Relaxed structures from a DFT study of interstitial H in amorphous In-Sb oxide (In:Sb = 5:1)

They can include metastable forms and reference structures, such as a clean host or a free molecule. Learned potentials proposed many of the starting structures, and made any amorphous part.

A periodic cell (HIn50O100Sb10, charge -1), relaxed in r2SCAN:
161
Lattice="12.8321 0 0 0 12.8321 0 0 0 12.8321" pbc="T T T"
O 3.094 0.98 0.091
O 8.783 5.424 0.199
In 4.617 12.382 0.326
O 8.749 9.944 0.376
Sb 12.36 12.182 0.525
O 6.071 10.632 0.644
O 5.621 5.283 0.656
O 11.683 10.344 0.726
In 3.026 9.64 0.762
In 5.206 3.103 1.013
O 0.906 3.52 0.98
In 10.455 6.536 1.227
O 8.357 12.532 1.407
O 5.715 1.002 1.536
O 12.551 7.255 1.459
O 6.69 7.839 1.548
In 11.62 2.835 1.607
In 1.972 1.79 1.714
Sb 7.978 1.591 1.826
In 0.966 5.554 1.765
In 4.723 6.988 1.778
O 3.54 11.391 1.825
O 0.955 12.703 1.782
In 7.399 5.502 1.915
O 7.04 3.329 2.034
In 9.739 10.903 2.051
O 11.179 12.5 2.121
O 3.563 3.066 2.189
O 11.385 4.84 2.225
O 2.965 6.048 2.159
O 1.443 9.971 2.216
O 9.683 2.305 2.362
In 6.401 9.782 2.509
In 12.544 8.993 2.597
O 9.015 6.664 2.687
O 4.202 8.979 2.666
O 10.541 9.059 2.706
Sb 2.037 11.688 3.044
O 0.006 2.012 3.133
O 2.901 0.579 3.385
O 5.613 5.736 3.399
O 8.221 10.242 3.411
In 5.026 0.651 3.545
O 7.367 1.04 3.633
In 3.635 4.533 3.565
H 8.225 4.71 3.754
In 10.034 4.757 3.885
O 5.599 11.395 3.94
O 1.432 5.079 3.981
In 11.729 0.316 4.051
In 9.206 8.281 4.085
O 0.467 11.701 4.26
O 6.029 8.685 4.417
O 5.203 2.509 4.609
Sb 4.315 9.605 4.594
O 2.798 10.793 4.617
In 7.749 12.024 4.632
O 0.218 8.547 4.686
O 10.021 12.033 4.734
In 0.539 3.255 4.75
O 10.629 6.712 4.803
O 2.503 2.816 5.044
O 9.306 2.997 5.076
O 11.601 4.106 5.232
In 6.002 6.133 5.438
O 3.197 8.184 5.398
In 7.3 2.578 5.517
O 4.049 4.962 5.607
In 2.228 6.332 5.56
O 7.964 7.431 5.59
O 10.568 9.314 5.579
O 11.775 1.522 5.789
In 0.851 10.24 5.869
Sb 11.787 7.697 5.994
O 7.209 0.559 6.155
Sb 4.022 2.73 6.227
O 8.239 10.689 6.198
O 7.359 4.761 6.374
In 6.844 9.112 6.384
O 4.911 10.079 6.418
O 0.31 6.313 6.461
Sb 10.165 11.048 6.466
O 4.063 0.795 6.613
Sb 10.564 3.024 6.565
O 12.104 11.364 6.718
In 8.932 6.159 6.977
O 5.543 7.426 7.05
O 5.744 2.84 7.154
O 2.278 10.373 7.33
O 12.745 8.726 7.432
O 10.385 4.749 7.495
O 10.534 7.377 7.472
O 10.115 12.775 7.492
O 1.322 0.942 7.555
O 8.889 2.562 7.618
In 3.642 8.719 7.622
In 5.924 0.388 7.712
In 12.165 0.419 7.733
O 2.83 6.668 7.651
O 3.026 3.31 7.802
In 2.791 12.323 7.829
O 11.911 2.76 8.019
O 9.971 10.222 8.28
O 7.343 8.983 8.395
In 7.162 3.932 8.499
In 0.898 6.94 8.467
O 4.656 11.996 8.72
In 8.791 0.8 8.82
In 1.159 2.653 8.757
O 7.545 11.879 8.765
In 3.394 5.024 8.886
O 8.055 6.061 8.874
In 6.276 7.237 9.041
In 11.174 8.617 9.009
O 5.462 5.191 9.131
O 6.859 1.663 9.152
O 1.139 4.819 9.17
In 11.555 4.677 9.293
Sb 8.323 10.246 9.45
O 1.942 8.466 9.531
O 4.641 8.665 9.581
O 12.121 6.787 9.806
O 2.108 11.921 9.786
O 12.478 0.566 9.859
O 9.328 8.643 10.258
In 4.999 10.826 10.306
O 9.743 1.801 10.366
O 2.193 2.439 10.561
O 12.395 3.184 10.606
In 1.296 10.216 10.623
O 7.307 3.866 10.683
O 10.075 4.949 10.659
O 12.13 9.434 10.706
O 9.212 11.307 10.818
O 3.521 5.676 10.903
In 8.93 6.598 10.945
O 6.864 10.029 10.874
In 3.244 7.716 11.036
In 6.405 1.848 11.138
Sb 11.455 1.49 11.221
O 6.804 7.007 11.182
In 1.855 0.481 11.315
In 5.599 5.077 11.363
O 6.022 12.646 11.537
In 1.266 3.954 11.648
O 4.921 3.086 11.819
In 9.044 3.582 11.864
In 12.713 7.501 11.877
In 10.388 9.775 11.922
O 3.668 10.82 11.868
O 1.681 8.676 12.198
O 0.942 11.551 12.205
O 10.905 12.627 12.154
O 10.611 7.565 12.271
O 0.924 5.801 12.391
In 7.732 11.662 12.404
In 6.506 8.676 12.482
O 0.122 1.218 12.605
O 10.75 2.686 12.62
O 7.884 1.931 12.695
O 4.39 8.141 12.765

A periodic cell (HIn50O100Sb10, charge -1), relaxed in HSE06:
161
Lattice="12.8321 0 0 0 12.8321 0 0 0 12.8321" pbc="T T T"
O 3.086 0.957 0.058
O 8.792 5.409 0.188
In 4.621 12.379 0.315
O 8.765 9.942 0.392
Sb 12.35 12.188 0.53
O 6.078 10.622 0.643
O 5.661 5.289 0.654
O 11.671 10.361 0.705
In 3.022 9.638 0.759
In 5.245 3.123 1.024
O 0.908 3.498 1.021
In 10.475 6.473 1.202
O 8.355 12.548 1.371
O 5.709 1.007 1.533
O 12.557 7.217 1.507
O 6.679 7.851 1.529
In 11.578 2.802 1.643
In 2.017 1.777 1.691
In 1.011 5.556 1.744
Sb 7.962 1.584 1.826
In 4.743 6.992 1.774
O 3.519 11.392 1.795
O 0.956 12.718 1.772
In 7.431 5.512 1.913
In 9.741 10.925 2.039
O 7.049 3.326 2.078
O 3.001 6.032 2.13
O 11.201 12.489 2.141
O 3.586 3.077 2.18
O 11.35 4.802 2.238
O 1.426 9.99 2.202
O 9.669 2.237 2.368
In 6.422 9.779 2.501
O 9.033 6.736 2.628
In 12.557 8.974 2.598
O 4.21 8.981 2.659
O 10.585 9.164 2.781
Sb 2.037 11.695 3.029
O 12.797 2.011 3.171
O 2.922 0.574 3.352
O 5.634 5.746 3.399
O 8.224 10.268 3.401
In 5.044 0.64 3.534
O 7.357 1.007 3.623
In 3.667 4.544 3.55
H 8.281 4.783 3.732
In 10.069 4.795 3.926
O 5.584 11.384 3.929
O 1.473 5.098 3.963
In 11.722 0.309 4.08
In 9.238 8.293 4.071
O 0.503 11.749 4.273
O 6.044 8.706 4.403
O 5.194 2.472 4.632
Sb 4.336 9.62 4.571
O 2.807 10.781 4.575
In 7.759 12.016 4.643
In 0.564 3.308 4.699
O 0.211 8.605 4.702
O 10.683 6.745 4.771
O 10.018 12.037 4.778
O 2.489 2.813 5.093
O 9.287 3.046 5.091
O 11.618 4.077 5.244
In 6.017 6.127 5.433
O 3.232 8.187 5.374
In 7.304 2.56 5.54
O 4.052 4.972 5.579
In 2.265 6.345 5.56
O 7.995 7.437 5.577
O 10.556 9.311 5.621
O 11.678 1.482 5.835
In 0.848 10.281 5.866
Sb 11.801 7.726 5.993
O 7.17 0.544 6.151
Sb 4.025 2.721 6.238
O 8.24 10.687 6.205
O 7.358 4.776 6.383
O 0.342 6.361 6.424
In 6.861 9.102 6.373
O 4.929 10.069 6.393
Sb 10.161 11.044 6.49
Sb 10.558 3.011 6.565
O 4.051 0.814 6.683
O 12.095 11.373 6.724
In 8.928 6.165 6.987
O 5.568 7.424 7.031
O 5.752 2.86 7.139
O 2.297 10.384 7.297
O 12.731 8.731 7.447
O 10.361 4.732 7.482
O 10.561 7.342 7.457
O 1.304 0.933 7.606
O 8.899 2.531 7.608
O 2.84 6.697 7.649
In 3.664 8.732 7.579
O 10.108 12.724 7.56
In 5.919 0.371 7.73
In 12.143 0.426 7.756
O 3.059 3.332 7.812
In 2.776 12.321 7.864
O 11.918 2.781 8.01
O 9.953 10.183 8.284
In 0.899 6.953 8.445
O 7.332 8.991 8.398
In 7.135 3.947 8.493
In 1.172 2.688 8.726
O 4.647 11.986 8.734
In 8.781 0.803 8.833
O 7.555 11.869 8.798
In 3.385 5.054 8.891
O 8.04 6.072 8.866
In 6.267 7.242 9.03
In 11.16 8.591 9.005
O 1.133 4.827 9.11
O 5.456 5.202 9.125
O 6.845 1.652 9.154
In 11.543 4.675 9.27
O 4.626 8.675 9.547
Sb 8.326 10.23 9.459
O 1.907 8.459 9.558
O 12.129 6.77 9.784
O 2.076 11.896 9.799
O 12.415 0.555 9.872
O 9.322 8.614 10.262
In 5.004 10.814 10.304
O 9.715 1.787 10.398
O 2.128 2.437 10.565
O 12.344 3.186 10.601
O 10.056 4.951 10.63
In 1.256 10.201 10.637
O 7.304 3.868 10.661
O 12.112 9.402 10.702
O 9.215 11.255 10.839
O 3.555 5.726 10.883
In 8.909 6.584 10.931
O 6.857 10.014 10.873
In 3.249 7.747 11.019
In 6.413 1.85 11.142
Sb 11.432 1.489 11.233
O 6.796 7.009 11.172
In 1.824 0.472 11.302
In 5.598 5.078 11.357
O 6.043 12.651 11.555
In 1.165 3.872 11.705
O 4.949 3.092 11.838
In 9.048 3.581 11.845
In 12.723 7.468 11.834
In 10.385 9.73 11.937
O 3.691 10.806 11.867
O 1.672 8.661 12.206
O 0.911 11.555 12.198
O 10.891 12.66 12.192
O 10.646 7.537 12.277
O 0.884 5.752 12.388
In 7.732 11.631 12.405
In 6.474 8.669 12.472
O 0.116 1.221 12.583
O 10.758 2.704 12.629
O 7.854 1.992 12.718
O 4.377 8.143 12.761

A periodic cell (HIn50O100Sb10, charge -1), relaxed in r2SCAN:
161
Lattice="12.8321 0 0 0 12.8321 0 0 0 12.8321" pbc="T T T"
O 3.042 0.935 0.092
O 8.774 5.466 0.206
In 4.563 12.354 0.327
O 8.716 9.862 0.375
Sb 12.313 12.21 0.543
O 5.576 5.252 0.645
O 6.058 10.563 0.667
O 11.637 10.349 0.766
O 0.949 3.578 0.901
In 3.074 9.561 0.852
In 5.201 3.089 1.039
In 10.409 6.639 1.304
O 8.357 12.461 1.362
O 5.72 0.979 1.513
In 11.645 2.861 1.536
O 12.559 7.252 1.471
O 6.761 7.785 1.583
In 1.934 1.797 1.678
Sb 7.951 1.513 1.771
In 7.364 5.467 1.847
In 0.984 5.552 1.769
In 4.75 6.943 1.841
O 0.936 12.659 1.801
O 3.569 11.361 1.867
O 7.092 3.304 1.994
In 9.739 10.828 2.004
O 11.412 4.87 2.132
O 3.557 3.042 2.205
O 11.143 12.458 2.152
O 2.963 6.078 2.269
O 1.467 9.923 2.259
O 9.677 2.182 2.398
In 6.457 9.742 2.53
O 10.474 8.799 2.558
In 12.539 8.972 2.622
O 4.26 8.958 2.689
O 8.994 6.333 2.9
O 0.046 2.031 3.008
Sb 2.048 11.665 3.047
O 2.899 0.57 3.383
O 5.735 5.685 3.353
O 8.293 10.225 3.436
In 5.043 0.612 3.53
O 7.359 0.971 3.581
In 3.577 4.479 3.617
H 9.121 2.834 3.743
In 10.295 4.963 3.914
O 5.639 11.343 3.936
In 11.837 0.285 4.021
O 1.359 5.01 3.981
In 9.233 8.29 4.144
O 0.466 11.587 4.232
O 6.053 8.635 4.447
O 8.858 3.474 4.48
Sb 4.363 9.645 4.602
O 2.848 10.843 4.645
In 7.83 12.061 4.646
O 5.214 2.42 4.672
O 0.269 8.556 4.706
In 0.583 3.113 4.759
O 10.757 6.822 4.763
O 10.077 12.116 4.799
O 2.604 2.854 5.04
O 11.603 4.013 5.174
In 5.95 6.247 5.39
O 3.212 8.257 5.403
O 4.002 5.248 5.494
In 2.192 6.406 5.496
O 10.642 9.389 5.548
O 8.046 7.496 5.643
O 12.319 1.442 5.668
In 7.233 2.697 5.667
In 0.922 10.249 5.885
Sb 11.831 7.764 6.041
O 7.221 0.597 6.161
O 8.295 10.728 6.212
Sb 4.018 2.561 6.289
O 7.302 4.905 6.325
In 6.894 9.147 6.402
O 4.977 10.128 6.409
O 0.309 6.34 6.475
Sb 10.227 11.104 6.51
Sb 10.63 2.967 6.592
O 4.132 0.675 6.711
O 12.17 11.374 6.767
In 8.925 6.139 7.032
O 5.57 7.49 7.087
O 5.645 3.015 7.175
O 10.521 7.412 7.45
O 2.31 10.295 7.386
O 10.205 0.022 7.531
O 10.406 4.725 7.511
O 12.765 8.751 7.49
O 8.473 2.767 7.554
O 2.818 6.716 7.646
In 3.724 8.697 7.605
In 6.002 0.134 7.734
In 12.286 0.467 7.692
O 1.468 0.893 7.671
O 2.988 3.341 7.75
In 2.842 12.216 7.931
O 12.098 2.839 7.989
O 10.012 10.239 8.302
O 7.336 9.035 8.419
In 7.074 4.021 8.532
In 0.905 6.93 8.502
In 8.746 0.971 8.691
O 4.721 11.73 8.697
O 7.667 11.909 8.743
In 1.226 2.663 8.795
In 3.405 5.059 8.823
O 8.037 6.1 8.912
In 11.187 8.603 9.038
In 6.278 7.293 9.093
O 6.721 1.546 9.155
O 5.437 5.267 9.165
In 11.556 4.656 9.324
O 1.22 4.849 9.254
Sb 8.355 10.262 9.467
O 4.581 8.586 9.649
O 1.863 8.377 9.697
O 12.089 6.756 9.812
O 12.581 0.657 9.895
O 2.205 11.855 9.887
O 9.805 1.883 10.242
O 9.339 8.633 10.252
In 4.936 10.695 10.387
O 2.235 2.442 10.589
O 10.024 4.932 10.643
O 12.411 3.253 10.7
O 7.239 3.824 10.691
In 1.339 10.177 10.737
O 12.136 9.406 10.758
O 3.476 5.55 10.93
O 6.869 10.002 10.884
O 9.216 11.277 10.872
In 8.933 6.605 10.972
In 6.335 1.783 11.13
Sb 11.457 1.541 11.219
O 6.806 6.983 11.217
In 3.157 7.585 11.157
In 1.78 0.508 11.3
In 5.554 5.038 11.372
In 1.401 4.078 11.584
O 5.958 12.577 11.554
In 8.987 3.586 11.841
O 4.894 3.04 11.853
In 12.707 7.508 11.903
In 10.379 9.745 11.93
O 3.632 10.735 11.954
O 10.891 12.662 12.129
O 0.855 11.597 12.187
O 10.596 7.553 12.295
O 1.674 8.684 12.32
O 1.066 5.913 12.385
In 7.682 11.601 12.391
In 6.521 8.629 12.513
O 7.872 1.87 12.649
O 10.645 2.656 12.629
O 0.06 1.262 12.704
O 4.407 8.052 12.81

A periodic cell (HIn50O100Sb10, charge -1), relaxed in HSE06:
161
Lattice="12.8321 0 0 0 12.8321 0 0 0 12.8321" pbc="T T T"
O 3.014 0.909 0.062
O 8.769 5.441 0.199
In 4.544 12.35 0.312
O 8.717 9.852 0.392
Sb 12.287 12.227 0.536
O 5.601 5.249 0.64
O 11.605 10.389 0.731
O 6.062 10.543 0.67
O 0.96 3.563 0.912
In 3.079 9.543 0.86
In 5.21 3.099 1.048
In 10.436 6.516 1.252
O 8.364 12.48 1.321
O 5.701 0.976 1.505
O 12.535 7.199 1.544
In 11.613 2.811 1.55
O 6.757 7.786 1.574
In 1.944 1.78 1.658
Sb 7.933 1.508 1.76
In 0.999 5.534 1.76
In 4.763 6.931 1.844
O 3.546 11.349 1.836
O 0.931 12.646 1.782
In 7.38 5.465 1.854
O 7.083 3.292 2.009
In 9.742 10.852 1.996
O 11.389 4.803 2.147
O 3.566 3.03 2.209
O 2.979 6.049 2.241
O 11.154 12.469 2.164
O 1.451 9.921 2.253
O 9.646 2.164 2.386
In 6.477 9.732 2.527
O 10.52 8.929 2.632
In 12.558 8.937 2.647
O 4.263 8.946 2.687
O 9.046 6.345 2.866
O 0.043 2.018 3.007
Sb 2.044 11.658 3.027
O 5.783 5.709 3.34
O 2.908 0.55 3.351
O 8.288 10.263 3.434
In 5.051 0.592 3.513
O 7.348 0.925 3.552
In 3.534 4.467 3.614
H 9.104 2.847 3.738
In 10.306 4.98 3.934
O 5.605 11.321 3.918
In 11.853 0.275 4.039
O 1.37 5.003 3.978
In 9.281 8.321 4.146
O 0.494 11.613 4.24
O 6.061 8.648 4.439
O 8.857 3.482 4.475
Sb 4.381 9.661 4.58
O 2.851 10.826 4.606
O 5.213 2.353 4.706
In 0.591 3.105 4.741
O 0.271 8.591 4.738
In 7.865 12.075 4.661
O 10.793 6.845 4.76
O 10.098 12.132 4.843
O 2.611 2.865 5.082
O 11.618 4.013 5.175
O 4.003 5.302 5.431
In 5.957 6.256 5.369
O 3.24 8.268 5.387
In 2.21 6.429 5.498
O 8.088 7.529 5.627
O 10.653 9.4 5.599
O 12.347 1.447 5.67
In 7.241 2.706 5.698
In 0.925 10.28 5.887
Sb 11.843 7.785 6.055
O 7.208 0.594 6.166
O 8.315 10.737 6.217
Sb 4.03 2.536 6.308
O 7.316 4.941 6.302
In 6.916 9.15 6.388
O 4.999 10.125 6.386
O 0.337 6.378 6.464
Sb 10.238 11.114 6.539
Sb 10.658 2.974 6.587
O 4.134 0.684 6.792
O 12.175 11.391 6.783
In 8.924 6.155 7.026
O 5.642 3.078 7.148
O 5.598 7.497 7.067
O 10.538 7.398 7.447
O 2.332 10.301 7.358
O 10.396 4.723 7.5
O 12.759 8.751 7.514
O 10.212 0.018 7.567
O 8.428 2.783 7.571
In 3.756 8.707 7.556
In 12.287 0.486 7.706
O 1.467 0.887 7.721
O 2.83 6.741 7.651
In 6.016 0.092 7.75
O 3.025 3.356 7.759
O 12.127 2.872 7.978
In 2.836 12.206 7.971
O 10.011 10.232 8.316
O 7.34 9.047 8.416
In 7.065 4.055 8.526
In 0.914 6.933 8.498
In 8.735 0.996 8.681
O 4.718 11.712 8.713
In 1.253 2.698 8.766
In 3.409 5.085 8.835
O 7.693 11.902 8.757
O 8.024 6.115 8.892
In 11.183 8.593 9.037
In 6.273 7.306 9.082
O 6.7 1.506 9.163
O 1.248 4.859 9.249
O 5.436 5.287 9.165
In 11.523 4.658 9.314
Sb 8.362 10.253 9.476
O 4.567 8.592 9.616
O 12.088 6.733 9.785
O 1.811 8.349 9.756
O 12.542 0.674 9.906
O 2.173 11.832 9.902
O 9.787 1.885 10.247
O 9.341 8.614 10.25
In 4.941 10.677 10.392
O 2.174 2.444 10.594
O 9.988 4.936 10.621
O 12.363 3.272 10.695
O 7.222 3.823 10.672
O 12.122 9.373 10.765
In 1.319 10.165 10.772
O 3.504 5.596 10.927
O 6.865 9.985 10.88
O 9.212 11.23 10.897
In 8.912 6.603 10.954
In 6.327 1.773 11.129
In 3.18 7.614 11.149
Sb 11.433 1.555 11.223
O 6.808 6.993 11.206
In 1.736 0.506 11.28
In 5.549 5.034 11.373
In 1.323 4.045 11.6
O 5.962 12.57 11.575
In 8.97 3.58 11.82
In 12.717 7.491 11.846
O 4.911 3.036 11.867
In 10.368 9.703 11.949
O 3.64 10.706 11.948
O 10.868 12.709 12.142
O 0.804 11.616 12.162
O 10.621 7.52 12.302
O 1.673 8.666 12.344
O 0.999 5.877 12.39
In 7.673 11.57 12.397
In 6.509 8.62 12.517
O 10.641 2.687 12.622
O 0.035 1.274 12.707
O 7.842 1.906 12.656
O 4.407 8.046 12.814
